First-principles data

Q: What does LDA (VWN) give for the strontium niobium gold oxide Sr₂NbAuO₆ in Fm-3m, #225?
A: The density of states within about 0.2 eV of the Fermi level is 0.273 states/eV per atom.

Task: estimate the DFT (r2SCAN) result for GeSiCSn in R3m.
Answer: density of states within about 0.2 eV of the Fermi level 0.338 states/eV per atom and mean Fermi velocity 8.670 10⁵ m/s

Task: estimate the r²SCAN+D3(BJ) result for Cd<sub>2</sub>GeLi in #216 (at p = 3 GPa).
Answer: density of states within about 0.2 eV of the Fermi level 0.337 states/eV per atom and mean Fermi velocity 10.11 10⁵ m/s

Q: What does DFT (PBE) give for Cu3Au-type HfRh<sub>3</sub>?
A: The density of states within about 0.2 eV of the Fermi level is 0.923 states/eV per atom and the mean Fermi velocity is 4.142 10⁵ m/s.

Q: What does DFT (r2SCAN) give for Al<sub>3</sub>LaPd<sub>2</sub> in #191?
A: The density of states within about 0.2 eV of the Fermi level is 0.431 states/eV per atom.

Task: estimate the DFT (PBEsol) result for Ag<sub>2</sub>PdSn in #6 (-2% axial strain in the [001] direction).
Answer: density of states within about 0.2 eV of the Fermi level 0.351 states/eV per atom, energy relative to the unstrained cell 2.056 meV/atom and uniaxial stress, positive in tension -2.108 GPa

Task: estimate the TPSS result for C<sub>3</sub>Si<sub>3</sub>Sn<sub>2</sub>Ti<sub>2</sub> in #160.
Answer: density of states within about 0.2 eV of the Fermi level 0.464 states/eV per atom, spin polarisation near the Fermi level 4.90 % and largest spin moment on one atom 0.464 μB

Task: estimate the DFT (PBEsol) result for AsFHg<sub>2</sub> in #160.
Answer: density of states within about 0.2 eV of the Fermi level 0.236 states/eV per atom